Simulation summary

Within MS-B86bl, Rb3NiO2 [P42/mnm] (spins ferromagnetic) is found to have a net magnetization of 0.17 μB/atom. Within PET-OMat-S (machine-learned potential), AlNi₁₂Si₃ [P4/mmm] (+1.5% uniaxial strain parallel to [001]) is found to have a mean atomic volume of 10.9 A^3/atom. Within GGA-PBEsol, Ag₇Ni [Fm3̄m] is found to have a calculated electronic band gap of 0.00 eV. In₂Pb₃S₃Te₃ [R3m] was studied in HSEsol, where its density of states within about 0.4 eV of the Fermi energy equals 0.214 states/eV per atom. Within r²SCAN, Ba2SrInO [P4/mmm] is found to have an E_f of -1.41 eV per atom. Within r²SCAN, hexagonal perovskite barium nickelate (+1% isotropic strain within the (112̄0) plane) is found to have an orientationally averaged effective hole mass (harmonic average) of 2.113 m0, a strain energy of 1.578 meV per atom and an average in-plane stress (tensile positive) of 2.192 GPa. Within LDA, C₃H₆MoN₂O₆ [P2₁/m] (at 1.5 GPa) (remark: doubtful) is found to have an orientationally averaged effective hole mass (harmonic average) of 5.762 m0. InMnNi₆ [P4/mmm] was studied in GGA-PBEsol, where its net magnetization equals 0.63 μB/atom.